Simulation summary

BaAu2BiSb (P21/m) / r²SCAN+rVV10 / states at Fermi level with spin-orbit coupling 0.32 per eV per atom
Pd7Pt5 (C2/m) / r2SCAN / states at Fermi level with spin-orbit coupling 1.32 per eV per atom